compound	space group	case	functional	remark	result
decomposition of surface-bound RuOF4 to surface-bound RuF4 and O on Ru(0001) with 23.6 coadsorbed B atoms per nm²	-	slab area 1.02 × 10⁻¹⁴ cm² per cell	r2SCAN+rVV10//rev-vdW-DF2	the same calculation in rev-vdW-DF2 missed its lab check on clean surfaces' barriers; it may split as it lands; the layer has a lower arrangement that the search missed; the surface itself rearranges; the layer rearranges into a higher form than its reference, and a lower one may exist; the search may have missed a lower arrangement of the layer; further bonds break past the saddle	activation energy from the adsorbed reactant 0.26 eV
(V_N + 2H) defect near the interface of Al2O3 with the GaN(0001) substrate	-	depth 0.9 Å in the GaN, N-polar (000-1) face against Al2O3, interface 2	r2SCAN meta-GGA	one site in one model; one charge is only metastable; the same calculation in HSE06 missed its lab check	+3/+2 trap level above the GaN valence band edge 2.42 eV; +1/0 trap level above the GaN valence band edge 2.87 eV; +1/-1 trap level above the GaN valence band edge 2.71 eV; 0/-1 trap level above the GaN valence band edge 2.55 eV
SiH2I2 on the Ni/Si-terminated (111) surface of NiSi at an initial I coverage of 5.2 atoms nm⁻²	-	slab area 1.16 × 10⁻¹⁴ cm² per cell	rev-vdW-DF2	this method missed its lab check on clean surfaces; it may split as it lands	adsorbate binding energy (negative = attractive) -0.42 eV
Ge(100)-(2×1) with mixed SH/H termination, one SH and one H on every dimer, all SH on a common side of the row	-	etch step (*Ge)2(*GeH)Ge(SH) + H2O(g) + H2O(g) → (*Ge)(*GeH)Ge(OH)(SH) + *GeH + H2O(g) (H2O breaking the Ge-Ge back bond, with a second H2O as the proton's relay), site Ge, bonds at the start: S 2.26 Å, Ge 2.45 Å, Ge 2.46 Å, Ge 2.50 Å, 1.28 nm² cell	transition-state theory on HSE06-D3(BJ)//r2SCAN+rVV10	r2SCAN+rVV10 missed its lab check on barriers	log10 of the rate coefficient in s⁻¹ for crossing the activation barrier from the adsorbed state, 25 °C -24.0; log10 of the rate coefficient in s⁻¹ for crossing the activation barrier from the adsorbed state, 250 °C -8.9; log10 of the rate coefficient in s⁻¹ for crossing the activation barrier from the adsorbed state, 600 °C -0.8
V_Ga near the interface of pseudomorphic Al0.25Ga0.75N on GaN(0001)	-	1.6 Å into Al0.25Ga0.75N from interface 1, Ga-face (0001) GaN against Al0.25Ga0.75N, site bonded to 4 N	r2SCAN meta-GGA	one site in one model; the same calculation in HSE06 missed its lab check	U_eff (q = -1) 0.36 eV; U_eff (q = -2) 0.46 eV
three-step thermal ALD of Ti5Si3 with Ti(C6H6)2, SiHCl3 and H2 pulses, in that order, on Ti5Si3(0001) with mixed Si–Ti termination	-	doses: 10 Pa for 2 s then 100 Pa for 10 s then 100 Pa for 10 s, with 5 s purges	a mean-field microkinetic model on rev-vdW-DF2 (worse than guessing on published processes)	this model missed its lab check; growth from the precursor alone may be false; the model has no sink for the precursor's carbon, so any that stays limits growth; some by-products' volatility is assumed; no growth of Ti5Si3; that may be false, as this functional puts deposition too far uphill	net growth per cycle (GPC) of Si at 200 °C -0.057 atoms/nm²; net growth per cycle (GPC) of Ti at 200 °C -0.095 atoms/nm²
clean GaP(110) surface	-	etch step CHF3(g) → CHF2 (on 1 P) + F (on 1 Ga) (CHF3 breaking its C-F bond), periodic surface cell, 1.25 nm² in area	ωB97M-V//r2SCAN+rVV10	not checked against measurements	activation barrier relative to the adsorbed state 1.48 eV; ΔE_TS (relative to the separated reactants) 1.14 eV; activation energy of the reverse reaction 2.10 eV; effective barrier, defined as the largest rise from any state to a later state 1.48 eV
gas-phase reaction Li(iPr-amd) + H2O → Li(OH) + HiPr-amd	-	iPr-amd: N,N'-diisopropylacetamidinato	PBE0-D3(BJ)	not checked against measurements	ΔS_rxn at 298 K and 1 bar 19 J/(mol K)
transition state for diffusion of F into the N-terminated ε-TaN(10-11) surface	-	F loading 4.8 atoms/nm² (4 per cell), one atom—the most weakly bound—between its preferred sites ≤ 2.15 Å and 2.15–4.3 Å deep, rest of the layer on the surface	rev-vdW-DF2	the saddle leads to a state with a displaced host atom	vertical position of F above the clean surface's outermost atoms -2.88 angstrom; distance between F and the closest Ta atom 2.01 angstrom; distance between F and the closest N atom 2.25 angstrom; distance from F to its nearest F neighbor in the adlayer 4.71 angstrom; Bader charge on F -0.79 e
the gas-phase dissociation Si(GeH3)(NMe2)3 → Si(GeH3)(NMe2)2 + NMe2	-	-	r2SCAN-D4//ωB97X-D3(BJ)	not checked against measurements	bond strength (BDE, 0 K) 3.59 eV
HfZrO4	Pc	Au on Hf's site, net spin 1 μB at charge -4 and 0 μB at charge -5, in a metastable form at charge -4	HSE06 hybrid DFT	one charge is never the lowest (negative U); it has rearranged away from the named sites; an unsure charge correction	generalized coordinate change ΔQ, charge states -4/-5 3.88 amu^½ Å; maximum atomic displacement between charge states -4 and -5 0.22 angstrom
cubic La2O3	Ia-3	Pt on La's site, on the 24d site with 6 O neighbours at a mean 2.45 Å	G0W0@r2SCAN + r2SCAN relaxation energies	spin-orbit coupling matters here, and is left out; less sure for a partly filled d or f shell; r2SCAN misplaces the host's 4f levels; the host's gap may be too narrow; not converged with the cell's size; not checked against measurements	charge-state transition level (+1/+2) referenced to the VBM 1.44 eV; charge-state transition level (-3/-1) referenced to the VBM 3.25 eV
interstitial O atom in the vicinity of the a-HfO2/a-In3GaZn2O8 interface	-	at a depth of 0.8 Å in amorphous HfO2 from interface 2, first shell of 3 Hf + 1 Zn for defect charge 0 and 3 Hf + 1 Zn for -2	HISS	one site in one model; the same calculation in HSE06 missed its lab check	E_t − E_v (0/-2), a-In3GaZn2O8 2.43 eV
aqueous conversion of [NbO(C2H3O2)(OH)2(H2O)2] (distorted octahedral, singlet, ligand bound by 1 carboxyl O) to [NbO(C2H3O2)(OH)2(H2O)] (octahedral, singlet, ligand bound by 2 carboxyl O)	-	balanced by liquid water; ligand, in any protonation state: acetate	r2SCAN-D4/SMD//B3LYP-D4 with no outer waters	not checked against measurements	ΔG° at 25 °C -0.9 kJ/mol
perovskite SrZrO3 with 1 Y for Zr and 1 interstitial H in 8 formula units	-	lowest arrangement found, stress-free, space group P1	DFT (PBEsol)	not checked against measurements	frequency of the lowest optical mode at Γ in the 41-atom cell without LO-TO splitting 62 cm⁻¹; frequency of the highest zone-center optical mode (41 atoms per cell, no LO/TO splitting) 2714 cm⁻¹
gas-phase formation of BHBr2 and SiHBrCl2 from BBr3 and SiH2Cl2 via ligand exchange	-	-	transition-state theory with Eckart tunneling on ωB97M-V//ωB97X-D3(BJ)	not checked against measurements	log10 of the high-pressure-limit rate constant (cm³ molecule⁻¹ s⁻¹) at 100 °C -26.6; log10 of the high-pressure-limit rate constant (cm³ molecule⁻¹ s⁻¹) at 200 °C -24.2; log10 of the high-pressure-limit rate constant (cm³ molecule⁻¹ s⁻¹) at 300 °C -22.5; log10 of the high-pressure-limit rate constant (cm³ molecule⁻¹ s⁻¹) at 400 °C -21.4